substitutional W on an Ga site near the amorphous SiO₂/amorphous InGaZnO₄ interface, in the amorphous InGaZnO₄, 6.1 Å away from interface 1 | HISS (remark: one site in one model; the glass itself may hold the carrier; includes a wider rearrangement of the stack; an unsure charge correction; the same calculation in HSE06 missed its lab check) | transition level above valence band of amorphous InGaZnO4 (+3/+2) 3.05 eV